DFT results

Q: What does PBEsol give for a S substitutional on N (site 3 of 4) in WMoN2 (space group P3m1) (1 out of 16)?
A: The lattice parameter along the a axis is 2.858 Å, the unit-cell edge length c is 11.50 Å, the average distance from the impurity site to the 6 nearest atoms is 2.290 Å and the atomic volume change ΔΩ/Ω0 is 2.707 %.

Q: What does r2SCAN give for the (001) surface of rutile GeO2 (space group P42/mnm) (8.7 Å film)?
A: The E_vac − E_VBM is 7.34 eV.

Q: What does MACE-MPA-0 (machine-learned potential) give for a sheet of VCrCl6 (space group R3) (1 layer) (remark: doubtful: it includes the strain energy of another functional's geometry)?
A: The enthalpy of formation is -1.30 eV per atom.

Task: estimate the PBEsol result for a Ge substitutional on Sb (site 1 of 3) in In4Ga2P3Sb3 (space group Pmm2) (1 out of 6).
Answer: calculated E_LUMO − E_HOMO 0.000 eV

Task: estimate the r2SCAN+D3(BJ) result for a P substitutional on S in PdPtSTe (space group R3m) (1 out of 7).
Answer: substitution energy E_sub -0.21 eV

Task: estimate the LDA (VWN) result for Cu2As (space group P4/nmm).
Answer: average DOS within approximately ±0.2 eV of the Fermi level 0.360 states/eV per atom

Q: What does PBE give for Pb2ZrHfO6 (space group Pmm2)?
A: The cell volume per atom is 14.6 Å3/atom.

Q: What does r2SCAN give for a Fe substitutional on Co in rutile-type cobalt difluoride (1-in-8 doping, with -1.6% equibiaxial strain parallel to (001)) (remark: doubtful: it includes the strain energy of another functional's geometry)?
A: The substitution energy E_sub is -0.25 eV.